Compound	Symmetry	System	Theory	Result
PdPtTe2	P-3m1	-	DFT-PBEsol	elastic stiffness coefficient c33 183.6 GPa; elastic stiffness coefficient c44 18.81 GPa; νH 0.415; longitudinal wave speed cL in a polycrystal 3.776 km/s; aggregate shear-wave velocity VS 1.438 km/s; Debye temperature ΘD from the average sound velocity 175.4 K
GeScSbSe4	I-4m2	-1.2% strain applied along the [001] axis	PET-OMat-S (machine-learned potential)	mean atomic volume 25.0 Å³ per atom